crystal  case  functional  remark  result
gaseous PMe2(OiPr)  name: isopropoxydimethylphosphine  G0W0@ωB97X-D3(BJ)//ωB97X-D3(BJ)  not checked against measurements  vertical ionization energy from occupied level 15 (counted from the HOMO, degenerate levels as one) 22.4 eV; vertical ionization energy from occupied level 16 (counted from the HOMO, degenerate levels as one) 23.5 eV; vertical ionization energy from occupied level 17 (counted from the HOMO, degenerate levels as one) 24.9 eV; vertical ionization energy from occupied level 18 (counted from the HOMO, degenerate levels as one) 31.1 eV
gaseous SeMe(NEt2)  name: (diethylamido)(methyl)selenium  G0W0@ωB97X-D3(BJ)//ωB97X-D3(BJ)  not checked against measurements  vertical ionization energy from occupied level 15 (counted from the HOMO, degenerate levels as one) 20.2 eV; vertical ionization energy from occupied level 16 (counted from the HOMO, degenerate levels as one) 20.9 eV; vertical ionization energy from occupied level 17 (counted from the HOMO, degenerate levels as one) 22.9 eV; vertical ionization energy from occupied level 18 (counted from the HOMO, degenerate levels as one) 23.8 eV; vertical ionization energy from occupied level 19 (counted from the HOMO, degenerate levels as one) 24.4 eV; vertical ionization energy from occupied level 20 (counted from the HOMO, degenerate levels as one) 28.0 eV